Compound; Case; Method; Remark; Closest tantalum–tellurium distance, charge state +2 [angstrom]
tellurobismuthite (Bi2Te3); Ta(i); r2SCAN+rVV10; this charge state isn't settled; 2.83